Computed values

| formula | functional | remark | result |
|---|---|---|---|
| melt-quenched amorphous SnGaWOx (Sn:Ga:W = 53:39:8) | DFT (r2SCAN) | a learned potential made the glass | static dielectric constant 13.7 |
| a-Se-As-Ge (35 at.% As and 23 at.% Ge, balance Se) | DFT (r2SCAN) | a learned potential made the glass | static dielectric constant 11.7 |
| amorphous indium silicon magnesium oxide (In0.61Si0.2Mg0.19O1.505) | DFT (r2SCAN) | a learned potential made the glass | static dielectric constant 13.4 |
| a-Se-As-Ge (12 at.% As and 11.5 at.% Ge, balance Se) | hybrid DFT (HSE06) | a learned potential made the glass | computed gap without tail states 2.36 eV |
| a-Te-Ge (49 at.% Ge, balance Te) | r2SCAN+rVV10 | a learned potential made the glass | density 5.524 g/cm³; Young's modulus 30.0 GPa; mean coordination 2.99; mean bond length 2.698 Å; formation energy 0.0647 eV/atom |
| amorphous As31Ga29Se40 | r2SCAN+rVV10 | a learned potential made the glass | density 4.778 g/cm³; Young's modulus 35.5 GPa; mean coordination 3.18; mean bond length 2.463 Å; formation energy -0.345 eV/atom |
| amorphous silicon phosphorus aluminum oxide (Si0.73P0.15Al0.12O2.015) | r2SCAN+rVV10 | a learned potential made the glass | density 2.310 g/cm³; Young's modulus 68.5 GPa; mean coordination of the cations 4.03; mean bond length 1.624 Å; formation energy -2.88 eV/atom |
| a-Zr23.4La16.9O34.6N25.1 | DFT (r2SCAN) | a learned potential made the glass | static dielectric constant 27.3 |